Within r²SCAN, ZrCrP (space group Pnma) is found to have a DOS near EF (about ±0.4 eV) of 0.406 states/eV per atom, a Voigt–Reuss–Hill shear modulus of 108.7 GPa, an E_Hill of 261.7 GPa, a largest on-site spin moment of 2.733 μB, a Poisson's ratio (Voigt–Reuss–Hill average) of 0.204 and an isotropic aggregate VP of 6.830 km/s.

rhombohedral PbAl₂MnO₆ (space group R3, no. 146) was studied in GAM (remark: not the ground state), where its heat of formation equals -1.61 eV/atom.

rhombohedral TaLi₇O₆ (space group R3, no. 146) was studied in HSE06, where its lattice constant a equals 5.517 angstrom, its lattice parameter c equals 14.57 angstrom, its ρ_calc equals 4.222 g/cm^3, its average nearest-neighbor distance equals 1.917 angstrom, its minimum first-shell distance around Ta equals 1.980 angstrom and its longest Ta–neighbour distance in the first coordination sphere equals 2.024 angstrom.

Within LDA, NaHg (space group Pm-3m) (at 4 GPa) is found to have a computed bandgap energy of 0.00 eV.

orthorhombic PdRuHf₂P₂ (space group Fdd2, no. 43) was studied in r²SCAN, where its mean atomic volume equals 17.6 Å3/atom.

tetragonal Cd₃SnSe₄ (space group I4/mmm, no. 139) (cell parameters taken from SnGe₃Se₄) was studied in LDA, where its DOS near EF (about ±0.2 eV) equals 0.170 states/eV per atom.

Within LDA, trigonal ReTiSe₄ (space group P-3m1, no. 164) (cell parameters taken from TiReS₄) (remark: doubtful: the average over energy may be far from the value at the Fermi level itself, and can even change the other way) is found to have a DOS near EF (about ±0.4 eV) of 0.715 states/eV per atom.

monoclinic Zn₂PbK₂S₄ (space group C2/m, no. 12) was studied in SevenNet-l3i5 (machine-learned potential) (remark: without LO-TO splitting), where its top zone-centre optical mode equals 298 cm-1.

monoclinic BeSe₂ (space group C2/m, no. 12) (at 2 gigapascals) was studied in PBEsol, where its mean atomic volume equals 18.0 Å3/atom.

Within HSE06, cubic BiBaO₃ (space group Pm-3m, no. 221) (at 8 gigapascals) is found to have a DOS near EF (about ±0.2 eV) of 0.116 states/eV per atom.

Yb2O2S (space group P-3m1) (at 12 GPa) was studied in PBEsol, where its electron effective mass equals 0.63 mₑ.

orthorhombic Au₄Pd (space group Immm, no. 71) was studied in WC, where its DOS near EF (about ±0.2 eV) equals 0.317 states/eV per atom.